DFT results

Task: estimate the HSE result for CaAgZn2 [R3m, rhombohedral].
Answer: lowest zone-centre optic mode frequency (negative when imaginary) 47.86 1/cm

In experiments on Al0.4Ga0.6N (alloy, P63mc), the thermal conductivity is 25 W/(m K) (300 K, 0.7 um thick HVPE film on sapphire, 3-omega).
Q: What does r²SCAN give for Ga3Al2N5 [I-4m2] (at 6 GPa)?
A: The lowest zone-centre optic mode frequency (negative when imaginary) is 144.2 1/cm, the mean κ_lat (T = 300 K) is 122.2 W m-1 K-1, the in-plane (⊥ c) lattice thermal conductivity at room temperature is 146.1 W m-1 K-1 and the orientation-averaged phonon thermal conductivity at room temperature for isotopically pure material is 135.1 W m-1 K-1.

Q: What does r²SCAN give for MnGaSi [I4/mmm] (-2% biaxial strain in the (001) plane)?
A: The lowest zone-centre optic mode frequency (negative when imaginary) is 94.46 1/cm.

Task: estimate the Stillinger-Weber (force field) result for Cd3Zn2Se2Te3 [R3m, rhombohedral] ((0001) biaxial strain, ε = -1.5%).
Answer: lowest zone-centre optic mode frequency (negative when imaginary) 34.47 1/cm

Q: What does r²SCAN give for Y4AuZn [P4/mmm]?
A: The lowest zone-centre optic mode frequency (negative when imaginary) is 48.41 1/cm.

Q: What does GGA-PBEsol give for K2GeBr4 [C2/m] (+0.5% biaxial strain in the (001) plane)?
A: The lowest zone-centre optic mode frequency (negative when imaginary) is -26.73 1/cm, the average ε∞ is 4.068 and the mean long-wavelength refractive index is 2.017.

Task: estimate the PET-OMAD-S (machine-learned potential) result for ZrCuAl5 [P4/mmm].
Answer: lowest zone-centre optic mode frequency (negative when imaginary) 134.9 1/cm

Task: estimate the r²SCAN result for In6GaAs3Sb4 [Cm, monoclinic] (1 GPa).
Answer: lowest zone-centre optic mode frequency (negative when imaginary) 34.51 1/cm